Computed values

[PBE0-D3(BJ)//ωB97X-D3(BJ)] gas-phase dissociative electron attachment e⁻ + GaCl(OiPr) → GaCl + OiPr⁻ (remark: not checked against measurements): thermochemical threshold energy at 0 K = -0.13 eV
[r2SCAN + Boltzmann transport with a constant mean free path] LaPd3S4 (Pm-3n), r2SCAN structure (remark: not checked against measurements): transverse orbital magnetoresistance Δρ/ρ (averaged over three axes, with field times mean free path at 100 T nm) = 3.1 %, transverse orbital magnetoresistance Δρ/ρ (averaged over three axes, with field times mean free path at 1000 T nm) = 69 %, longitudinal orbital magnetoresistance Δρ/ρ (averaged over three axes, with field times mean free path at 100 T nm) = 1.7 %, longitudinal orbital magnetoresistance Δρ/ρ (averaged over three axes, with field times mean free path at 1000 T nm) = 19 %
[PBEsol ΔSCF on r2SCAN+rVV10 geometries] bare Ru(0001), O atom (in ClMoO; bonded to Mo, and to Ru of the surface) of reacted MoOCl4 (split into ClMoO (on Ru) and 3 × Cl (on Ru)), coverage 0.99 per nm² (remark: its lab check passed, but had no case like this; other products may be lower): core-level O 1s binding energy (from the Fermi level, calibrated to one measured line) = 530.03 eV
[r2SCAN+rVV10] a-SiO2 functionalized with OH at 4.1 groups/nm², Al atom (bonded to 3 Cl, and to O of the surface) of intact adsorbed AlCl3, coverage 0.69 per nm² (remark: one small patch, and a learned potential made the glass; the surface is metastable, as it has a lower form): shortest bond length Al-Cl = 2.09 Å, longest bond length Al-Cl = 2.15 Å, bond length Al-O (to the surface) = 1.85 Å, height above the adsorbate-free surface's top heavy atom = 1.6 Å